## layered hexagonal phase of AlN containing beryllium at 12.5% and silicon at 12.5% of the cation sites, constrained to stay flat, fully relaxed Al36Be6Si6N48 supercell, one special quasi-random structure
r²SCAN+rVV10 results
mean Bader charge of Al: 2.53 e
mean Bader charge of Si: 3.18 e
mean Bader charge of Be: 1.75 e
mean Bader charge of N: -2.51 e

## monoclinic (P21/c) ZrO2 with Al on 12.5% of the cation sites and compensating vacancies on 3.12% of the O sites, with the dopants filling adjacent cation planes in turn, normal to the polar phase's a axis, unstrained Zr28Al4O62 supercell
r²SCAN+rVV10 results
mean Bader charge of Al: 2.59 e
mean Bader charge of Zr: 2.68 e
mean Bader charge of O: -1.38 e

## rock salt Al0.67Sc0.33N with Si on 18.8% of the cation sites and compensating vacancies on 6.25% of the cation sites, stress-free, one quasi-random Al20Sc16Si9N48 cell
r²SCAN+rVV10 results
mean Bader charge of Al: 2.52 e
mean Bader charge of Sc: 1.90 e
mean Bader charge of Si: 3.09 e
mean Bader charge of N: -2.26 e

## In:AlN (layered hexagonal, held planar, 8.33 cat.% In, full dopant columns along [0001]), unstrained Al44In4N48 supercell
r²SCAN+rVV10 results
mean Bader charge of Al: 2.52 e
mean Bader charge of In: 1.68 e
mean Bader charge of N: -2.45 e

## P21/c HfO2 co-doped with 12.5% Al and 6.25% Ce on the cation sublattice, charge-compensated by vacancies on 3.12% of O sites, fully relaxed Hf26Al4Ce2O62 supercell, one special quasi-random structure
r²SCAN+rVV10 results
mean Bader charge of Al: 2.59 e
mean Bader charge of Hf: 2.71 e
mean Bader charge of Ce: 2.39 e
mean Bader charge of O: -1.38 e

## AlN in the NaCl (B1) structure containing 12.5% scandium on the metal sites, fully relaxed Al42Sc6N48 supercell, one special quasi-random structure
r²SCAN+rVV10 results
mean Bader charge of Al: 2.54 e
mean Bader charge of Sc: 1.90 e
mean Bader charge of N: -2.46 e

## layered h-AlN (constrained flat) doped with 2.08 cat.% Be and with O on 2.08% of the anion sites, fully relaxed Al47BeN47O supercell, one special quasi-random structure
r²SCAN+rVV10 results
mean Bader charge of Al: 2.53 e
mean Bader charge of Be: 1.75 e
mean Bader charge of N: -2.53 e
mean Bader charge of O: -1.78 e

## wz-AlN with a cation-site Sc concentration of 25%, fully relaxed Al36Sc12N48 supercell, one special quasi-random structure
r²SCAN+rVV10 results
mean Bader charge of Al: 2.50 e
mean Bader charge of Sc: 1.89 e
mean Bader charge of N: -2.34 e

## monoclinic (P21/c) ZrO2 with Al on 12.5% of the cation sites and Nb on 12.5% of the cation sites, stress-free, one quasi-random Zr24Al4Nb4O64 cell
r²SCAN+rVV10 results
mean Bader charge of Al: 2.60 e
mean Bader charge of Zr: 2.68 e
mean Bader charge of Nb: 2.87 e
mean Bader charge of O: -1.35 e

## random wurtzite Al0.833Y0.167N alloy
r2SCAN meta-GGA results
mean Bader charge of Al: 2.49 e
mean Bader charge of Y: 1.97 e
mean Bader charge of N: -2.40 e

## HfO2 + 6.25 at.% Al (cation basis), orthorhombic Pbca, antipolar, with 1.56% of O sites empty to balance the dopant charge, epitaxially strained to the (111) plane of the polar phase at -3% biaxial strain, in its own lowest-energy orientation, single Hf30Al2O63 SQS
r²SCAN+rVV10 results
mean Bader charge of Al: 2.60 e
mean Bader charge of Hf: 2.72 e
mean Bader charge of O: -1.38 e

## wurtzite Al0.67Sc0.33N with B on 8.33% of the cation sites, (0001) film at +2% biaxial strain, one quasi-random Al28Sc16B4N48 cell
r²SCAN+rVV10 results
mean Bader charge of Al: 2.49 e
mean Bader charge of Sc: 1.90 e
mean Bader charge of B: 2.24 e
mean Bader charge of N: -2.27 e

## layered hexagonal phase of Al0.67Sc0.33N containing magnesium at 2.08% and hafnium at 2.08% of the cation sites, constrained to stay flat, fully relaxed Al30Sc16HfMgN48 supercell, one special quasi-random structure
r²SCAN+rVV10 results
mean Bader charge of Al: 2.51 e
mean Bader charge of Sc: 1.88 e
mean Bader charge of Mg: 1.70 e
mean Bader charge of Hf: 2.36 e
mean Bader charge of N: -2.28 e

## orthorhombic Pca2_1 Hf0.5Zr0.5O2 with Al and Si on 6.25% and 3.12% of the cation sites and compensating V_O on 1.56% of the O sites, fully relaxed Zr15Hf14Al2SiO63 supercell, one special quasi-random structure
r²SCAN+rVV10 results
remark: the polar phase is strongly distorted
mean Bader charge of Al: 2.59 e
mean Bader charge of Hf: 2.73 e
mean Bader charge of Zr: 2.69 e
mean Bader charge of Si: 3.32 e
mean Bader charge of O: -1.38 e

## layered hexagonal (held flat) Al0.75Sc0.25N with Ga on 16.7% of the cation sites, clamped to the wurtzite phase's (0001) plane at -3% biaxial strain, one quasi-random Al28Sc12Ga8N48 cell
r²SCAN+rVV10 results
mean Bader charge of Al: 2.51 e
mean Bader charge of Ga: 1.68 e
mean Bader charge of Sc: 1.85 e
mean Bader charge of N: -2.21 e

## zinc blende Al0.67Sc0.33N with In on 2.08% of the cation sites, stress-free, one quasi-random Al31Sc16InN48 cell
r²SCAN+rVV10 results
mean Bader charge of Al: 2.48 e
mean Bader charge of Sc: 1.87 e
mean Bader charge of In: 1.46 e
mean Bader charge of N: -2.26 e

## layered hexagonal (held flat) AlN with Mg on 12.5% of the cation sites and Mo on 4.17% of the cation sites, stress-free, one quasi-random Al40Mg6Mo2N48 cell
r²SCAN+rVV10 results
mean Bader charge of Al: 2.52 e
mean Bader charge of Mg: 1.71 e
mean Bader charge of Mo: 2.29 e
mean Bader charge of N: -2.41 e

## Mg/Ta co-doped rocksalt AlN with 25% Mg and 12.5% Ta on the cation sites, fully relaxed Al30Mg12Ta6N48 supercell, one special quasi-random structure
r²SCAN+rVV10 results
mean Bader charge of Al: 2.53 e
mean Bader charge of Ta: 2.63 e
mean Bader charge of Mg: 1.71 e
mean Bader charge of N: -2.34 e

## tetragonal P42/nmc phase of ZrO2 with Al (12.5% of cation sites) and Ge (6.25% of cation sites), charge-balanced by vacancies on 3.12% of the O sublattice, fully relaxed Zr26Al4Ge2O62 supercell, one special quasi-random structure
r²SCAN+rVV10 results
remark: the tetragonal cell is distorted, and is tetragonal only on average
mean Bader charge of Al: 2.59 e
mean Bader charge of Zr: 2.69 e
mean Bader charge of Ge: 2.52 e
mean Bader charge of O: -1.38 e

## wz-AlN with a cation-site Sc concentration of 29.2%, fully relaxed Al34Sc14N48 supercell, one special quasi-random structure
r²SCAN+rVV10 results
mean Bader charge of Al: 2.49 e
mean Bader charge of Sc: 1.88 e
mean Bader charge of N: -2.32 e

## layered hexagonal phase of AlN containing magnesium at 33.3% and vanadium at 16.7% of the cation sites, constrained to stay flat, fully relaxed Al24Mg16V8N48 supercell, one special quasi-random structure
r²SCAN+rVV10 results
mean Bader charge of Al: 2.52 e
mean Bader charge of V: 2.01 e
mean Bader charge of Mg: 1.71 e
mean Bader charge of N: -2.16 e

## AlN in the NaCl (B1) structure containing 4.17% indium on the metal sites, fully relaxed Al46In2N48 supercell, one special quasi-random structure
r²SCAN+rVV10 results
mean Bader charge of Al: 2.54 e
mean Bader charge of In: 1.76 e
mean Bader charge of N: -2.51 e

## ZB Al0.75Sc0.25N containing hafnium dopants on 12.5% of cation sites and compensating cation vacancies at a site fraction of 4.17%, fully relaxed Al28Sc12Hf6N48 supercell, one special quasi-random structure
r²SCAN+rVV10 results
mean Bader charge of Al: 2.48 e
mean Bader charge of Sc: 1.88 e
mean Bader charge of Hf: 2.29 e
mean Bader charge of N: -2.20 e